Simulation summary

- isolated Pt⁰–Hg⁰ atom pair, in the lowest electronic state located: scalar-relativistic r²SCAN ε_HOMO(R = 0.45 Å) -3.32 eV, ε_HOMO(R = 0.5 Å) -3.91 eV, ε_HOMO(R = 0.6 Å) -5.80 eV, ε_HOMO(R = 0.7 Å) -6.46 eV, ε_HOMO(R = 0.8 Å) -6.59 eV, ε_HOMO(R = 0.9 Å) -6.87 eV
- isolated Zr⁰–Hg⁰ atom pair, in the lowest electronic state located: scalar-relativistic r²SCAN ε_HOMO(R = 1.4 Å) -4.23 eV, ε_HOMO(R = 1.5 Å) -4.23 eV, ε_HOMO(R = 1.6 Å) -4.19 eV, ε_HOMO(R = 1.8 Å) -4.02 eV, ε_HOMO(R = 2 Å) -3.90 eV, ε_HOMO(R = 2.2 Å) -3.75 eV
- isolated Cu⁰–In⁰ atom pair, in the lowest electronic state located: scalar-relativistic r²SCAN ε_HOMO(R = 0.7 Å) -5.62 eV, ε_HOMO(R = 0.8 Å) -5.84 eV, ε_HOMO(R = 0.9 Å) -5.71 eV, ε_HOMO(R = 1 Å) -5.71 eV, ε_HOMO(R = 1.1 Å) -4.98 eV, ε_HOMO(R = 1.2 Å) -4.53 eV
- isolated Pd⁰–Ir⁰ atom pair, in the lowest electronic state located: scalar-relativistic r²SCAN ε_HOMO(R = 1.5 Å) -4.59 eV, ε_HOMO(R = 1.6 Å) -4.56 eV, ε_HOMO(R = 1.8 Å) -4.55 eV, ε_HOMO(R = 2 Å) -4.22 eV, ε_HOMO(R = 2.2 Å) -4.51 eV
- isolated Cl⁰–Co⁰ atom pair, in the lowest electronic state located: scalar-relativistic r²SCAN ε_HOMO(R = 0.2 Å) -3.70 eV, ε_HOMO(R = 0.25 Å) -5.45 eV, ε_HOMO(R = 0.3 Å) -3.44 eV, ε_HOMO(R = 0.35 Å) -4.21 eV, ε_HOMO(R = 0.4 Å) -4.99 eV, ε_HOMO(R = 0.45 Å) -5.12 eV
- isolated S⁰–K⁰ atom pair, in the lowest electronic state located: scalar-relativistic r²SCAN ε_HOMO(R = 1.6 Å) -2.83 eV, ε_HOMO(R = 1.8 Å) -3.91 eV, ε_HOMO(R = 2 Å) -4.79 eV, ε_HOMO(R = 2.2 Å) -4.49 eV
- isolated H⁰–Re⁰ atom pair, in the lowest electronic state located: scalar-relativistic r²SCAN ε_HOMO(R = 0.07 Å) -5.08 eV, ε_HOMO(R = 0.1 Å) -5.12 eV, ε_HOMO(R = 0.125 Å) -5.16 eV, ε_HOMO(R = 0.15 Å) -5.25 eV, ε_HOMO(R = 0.2 Å) -5.25 eV, ε_HOMO(R = 0.25 Å) -5.27 eV
- isolated K⁰–Se⁰ atom pair, in the lowest electronic state located: scalar-relativistic r²SCAN ε_HOMO(R = 1.1 Å) -2.66 eV, ε_HOMO(R = 1.2 Å) -2.66 eV, ε_HOMO(R = 1.3 Å) -2.66 eV, ε_HOMO(R = 1.4 Å) -2.69 eV, ε_HOMO(R = 1.5 Å) -2.65 eV, ε_HOMO(R = 1.6 Å) -2.70 eV
- isolated Ge⁰–Tl⁰ atom pair, in the lowest electronic state located: scalar-relativistic r²SCAN ε_HOMO(R = 2.4 Å) -4.76 eV
- an isolated pair of neutral Y and Ba atoms, lowest electronic state found: scalar-relativistic r²SCAN ε_HOMO(R = 0.35 Å) -4.31 eV, ε_HOMO(R = 0.4 Å) -3.56 eV, ε_HOMO(R = 0.45 Å) -3.58 eV, ε_HOMO(R = 0.5 Å) -3.94 eV, ε_HOMO(R = 0.6 Å) -3.26 eV, ε_HOMO(R = 0.7 Å) -2.61 eV
- isolated Rh⁰–Pt⁰ atom pair, in the lowest electronic state located: scalar-relativistic r²SCAN ε_HOMO(R = 0.9 Å) -5.05 eV, ε_HOMO(R = 1 Å) -5.25 eV, ε_HOMO(R = 1.1 Å) -5.19 eV, ε_HOMO(R = 1.2 Å) -4.88 eV, ε_HOMO(R = 1.3 Å) -3.59 eV, ε_HOMO(R = 1.4 Å) -4.05 eV
- isolated Sn⁰–Pb⁰ atom pair, in the lowest electronic state located: scalar-relativistic r²SCAN ε_HOMO(R = 0.4 Å) -4.21 eV, ε_HOMO(R = 0.45 Å) -3.58 eV, ε_HOMO(R = 0.5 Å) -3.42 eV, ε_HOMO(R = 0.6 Å) -3.89 eV, ε_HOMO(R = 0.7 Å) -2.59 eV, ε_HOMO(R = 0.8 Å) -1.55 eV
- isolated O⁰–Sb⁰ atom pair, in the lowest electronic state located: scalar-relativistic r²SCAN ε_HOMO(R = 0.2 Å) -6.04 eV, ε_HOMO(R = 0.25 Å) -5.89 eV, ε_HOMO(R = 0.3 Å) -5.50 eV, ε_HOMO(R = 0.35 Å) -4.52 eV, ε_HOMO(R = 0.4 Å) -3.91 eV, ε_HOMO(R = 0.45 Å) -4.08 eV
- isolated Br⁰–Ru⁰ atom pair, in the lowest electronic state located: scalar-relativistic r²SCAN ε_HOMO(R = 0.3 Å) -5.07 eV, ε_HOMO(R = 0.35 Å) -1.07 eV, ε_HOMO(R = 0.4 Å) -2.41 eV, ε_HOMO(R = 0.45 Å) -5.38 eV, ε_HOMO(R = 0.5 Å) -5.72 eV, ε_HOMO(R = 0.6 Å) -4.81 eV
- isolated Br⁰–Cs⁰ atom pair, in the lowest electronic state located: scalar-relativistic r²SCAN ε_HOMO(R = 1.3 Å) -2.63 eV, ε_HOMO(R = 1.4 Å) -2.22 eV, ε_HOMO(R = 1.5 Å) -2.62 eV, ε_HOMO(R = 1.6 Å) -2.58 eV, ε_HOMO(R = 1.8 Å) -2.56 eV, ε_HOMO(R = 2 Å) -3.36 eV
- isolated Ag⁰–La⁰ atom pair, in the lowest electronic state located: scalar-relativistic r²SCAN ε_HOMO(R = 0.35 Å) -2.70 eV, ε_HOMO(R = 0.4 Å) -3.40 eV, ε_HOMO(R = 0.45 Å) -5.27 eV, ε_HOMO(R = 0.5 Å) -5.45 eV, ε_HOMO(R = 0.6 Å) -4.88 eV, ε_HOMO(R = 0.7 Å) -4.03 eV